DFT results

We ran transition-state theory on optB88-vdW//r2SCAN+rVV10 on the reaction [C4H4N]* + Ru(tmm)(CO)3 → [C4H4N]Ru(tmm)(CO)2* + CO (Ru(tmm)(CO)3 = tricarbonyl(trimethylenemethane)ruthenium) at a full inhibitor layer of pyrrole (bound by pyrrole → C4H4N* + ½ H2; 3.9 per nm²), less one molecule per cell, on bare (100) face of TiN (supercell area 1.78 nm², p_gas = 10 Pa) (remark: not checked against measurements; an unconfirmed saddle; with estimated vibrations) and found that its Arrhenius activation energy for reaction from the adsorbed state (250 °C) is 1.69 eV, its common logarithm of the forward reaction rate coefficient (per second, from the adsorbed state) at 250 °C is -3.1, its log k_b (base 10, backward reaction, s⁻¹) at 250 °C is 11.0 and its log10 of the fraction of impinging molecules that react at 250 °C is -9.3.
When the reaction NH2* + phenol → OPh* + NH3 on a-Si3N4 slab terminated by NH2 (4.3 nm⁻²) and NH (4.3 nm⁻²) (supercell area 1.16 nm², p_gas = 10 Pa) is calculated with transition-state theory on optB88-vdW//r2SCAN+rVV10 (remark: r2SCAN+rVV10 missed its lab check on sticking probabilities; its edge-sharing tetrahedra may be unusually reactive; one patch of a glass that a learned potential made; the slab has a lower form; with estimated vibrations), the Arrhenius activation energy for reaction from the adsorbed state (250 °C) is 1.16 eV, the common logarithm of the forward reaction rate coefficient (per second, from the adsorbed state) at 250 °C is 1.2, the log k_b (base 10, backward reaction, s⁻¹) at 250 °C is -0.1 and the log10 of the fraction of impinging molecules that react at 250 °C is -6.3.
We ran transition-state theory on r2SCAN+rVV10 on the reaction C4H9* + H2O → C4H10 + OH* at a full inhibitor layer of butanethiol (bound by BuSH → C4H9* + S* + ½ H2; 2.7 per nm²) on bare W(110) surface (supercell area 1.48 nm², p_gas = 10 Pa) (remark: this method missed its lab check on layers' densities and losses; includes a rearrangement of the surface) and found that its Arrhenius activation energy for reaction from the adsorbed state (250 °C) is 0.86 eV, its log10 of the first-order pre-exponential factor for reaction of the adsorbed species in s⁻¹ at 250 °C is 12.8 and its common logarithm of the forward reaction rate coefficient (per second, from the adsorbed state) at 250 °C is 4.5.
We ran transition-state theory on rev-vdW-DF2//r2SCAN+rVV10 on the reaction aniline → NHPh* + H* (by N-H scission) on bare Ir(111) surface (supercell area 1.02 nm², p_gas = 10 Pa) (remark: this method missed its lab check on sticking probabilities) and found that its Arrhenius activation energy for reaction from the adsorbed state (250 °C) is 0.79 eV, its common logarithm of the forward reaction rate coefficient (per second, from the adsorbed state) at 250 °C is 5.6, its log k_b (base 10, backward reaction, s⁻¹) at 250 °C is 9.6 and its log10 of the fraction of impinging molecules that react at 250 °C is 0.0.
When the reaction Hf(NMe2)4 → C8H23HfN4* + H* (by C-H scission; Hf(NMe2)4 = tetrakis(dimethylamido)hafnium) at a full inhibitor layer of methanethiol (bound by MeSH → CH3S* + ½ H2; 6.3 per nm²) on bare Ru(0001) (1.57 nm² cell, gas at 10 Pa) is calculated with transition-state theory on rev-vdW-DF2//r2SCAN+rVV10 (remark: not checked against measurements; with estimated vibrations), the Arrhenius activation energy for reaction from the adsorbed state (250 °C) is 1.88 eV, the common logarithm of the forward reaction rate coefficient (per second, from the adsorbed state) at 250 °C is -9.5, the log k_b (base 10, backward reaction, s⁻¹) at 250 °C is 6.3 and the log10 of the fraction of impinging molecules that react at 250 °C is -24.1.
When the reaction [C4H7O2]* + Mo(CO)6 → [C4H7O2]Mo(CO)5* + CO at a full inhibitor layer of butanoic acid (bound by nPrCOOH + OH* → C4H7O2* + H2O; 4.5 per nm²) on amorphous Al2O3 with 7.2 OH/nm² (supercell area 1.11 nm², p_gas = 10 Pa) is calculated with transition-state theory on HSE06-D3(BJ)//r2SCAN+rVV10 (remark: not checked against measurements; one patch of a glass that a learned potential made; the slab has a lower form; with estimated vibrations), the Arrhenius activation energy for reaction from the adsorbed state (250 °C) is 1.69 eV, the common logarithm of the forward reaction rate coefficient (per second, from the adsorbed state) at 250 °C is -4.1, the log k_b (base 10, backward reaction, s⁻¹) at 250 °C is 9.9 and the log10 of the fraction of impinging molecules that react at 250 °C is -16.7.
When the reaction OH* + PhCOOH → C7H5O2* + H2O (PhCOOH = benzoic acid) on SiOCH model surface of methylated a-SiO2 (2.8 Si-CH3/nm², 1.4 OH/nm²) (supercell area 1.45 nm², p_gas = 10 Pa) is calculated with transition-state theory on HSE06-D3(BJ)//r2SCAN+rVV10 (remark: r2SCAN+rVV10 missed its lab check on sticking probabilities; one patch of a glass that a learned potential made; the slab may have a lower form), the Arrhenius activation energy for reaction from the adsorbed state (250 °C) is 1.10 eV, the common logarithm of the forward reaction rate coefficient (per second, from the adsorbed state) at 250 °C is 1.8, the log k_b (base 10, backward reaction, s⁻¹) at 250 °C is 3.4 and the log10 of the fraction of impinging molecules that react at 250 °C is -8.2.
When the reaction RuO4 → RuO3* + O* at a full inhibitor layer of acetylacetone (enol) (bound by Hacac → C5H7O2* + ½ H2; 2.7 per nm²), less one molecule per cell, on bare Cu(111) surface (supercell area 1.48 nm², p_gas = 10 Pa) is calculated with transition-state theory on r2SCAN+rVV10 (remark: not checked against measurements; with estimated vibrations), the Arrhenius activation energy for reaction from the adsorbed state (250 °C) is 0.69 eV, the log10 of the first-order pre-exponential factor for reaction of the adsorbed species in s⁻¹ at 250 °C is 13.2, the common logarithm of the forward reaction rate coefficient (per second, from the adsorbed state) at 250 °C is 6.5, the log k_b (base 10, backward reaction, s⁻¹) at 250 °C is 11.4 and the log10 of the forward rate per site in s⁻¹ at 250 °C, ignoring the reverse reaction is 4.3.
When the reaction [C4H10O3P]H* + Hf(NMe2)4 → [C4H10O3P]Hf(NMe2)3* + HNMe2 (Hf(NMe2)4 = tetrakis(dimethylamido)hafnium) at a full inhibitor layer of butylphosphonic acid (bound by BuPO3H2 + OH* → PC4H10O3* + H2O; 4.5 per nm²) on hydroxylated monoclinic ZrO2(-111), with 4.5 bridging OH per nm² (1.33 nm² cell, gas at 10 Pa) is calculated with transition-state theory on rev-vdW-DF2//r2SCAN+rVV10 (remark: not checked against measurements; an unconfirmed saddle; the reference layer relaxed to a lower form; with estimated vibrations), the Arrhenius activation energy for reaction from the adsorbed state (250 °C) is 0.57 eV, the common logarithm of the forward reaction rate coefficient (per second, from the adsorbed state) at 250 °C is 4.4 and the log10 of the fraction of impinging molecules that react at 250 °C is -9.8.
We ran transition-state theory on rev-vdW-DF2//r2SCAN+rVV10 on the reaction Hf(NMe2)4 → HfC8H24N4(H)* (in which the surface's O-H bond parts, with what it took from the surface in brackets; Hf(NMe2)4 = tetrakis(dimethylamido)hafnium) at a full inhibitor layer of aniline (bound by aniline + OH* → C6H6N* + H2O; 4.2 per nm²) on amorphous HfO2 with 6.7 OH per nm² (1.19 nm² cell, gas at 10 Pa) (remark: not checked against measurements; one patch of a glass that a learned potential made; with estimated vibrations) and found that its Arrhenius activation energy for reaction from the adsorbed state (250 °C) is 1.53 eV, its common logarithm of the forward reaction rate coefficient (per second, from the adsorbed state) at 250 °C is -5.7 and its log10 of the forward rate per site in s⁻¹ at 250 °C, ignoring the reverse reaction is -15.7.
When the reaction Ru(tmm)(CO)3 → Ru(tmm)(CO)2* + CO (Ru(tmm)(CO)3 = tricarbonyl(trimethylenemethane)ruthenium) on model ruthenium native oxide, disordered RuO2 on Ru(0001), OH density 3.8 per nm² (supercell area 1.57 nm², p_gas = 10 Pa) is calculated with transition-state theory on rev-vdW-DF2//r2SCAN+rVV10 (remark: this method missed its lab check on sticking probabilities; includes a change of the surface's moments; its electronic state is in doubt; one patch of a glass that a learned potential made; other bonds change too; the adsorbed molecule has a nearly broken bond; with estimated vibrations), the Arrhenius activation energy for reaction from the adsorbed state (250 °C) is 1.14 eV and the common logarithm of the forward reaction rate coefficient (per second, from the adsorbed state) at 250 °C is 3.5.
When the reaction SiHCl3 → SiHCl2* + Cl* on bare Si0.5Ge0.5(100) in the p(2×2) buckled-dimer reconstruction (supercell area 1.22 nm², p_gas = 10 Pa) is calculated with transition-state theory on rev-vdW-DF2//r2SCAN+rVV10 (remark: this method missed its lab check on sticking probabilities; a lower path may exist; one random arrangement of the alloy), the Arrhenius activation energy for reaction from the adsorbed state (250 °C) is 0.34 eV, the common logarithm of the forward reaction rate coefficient (per second, from the adsorbed state) at 250 °C is 8.6, the log k_b (base 10, backward reaction, s⁻¹) at 250 °C is -4.8 and the log10 of the fraction of impinging molecules that react at 250 °C is -4.6.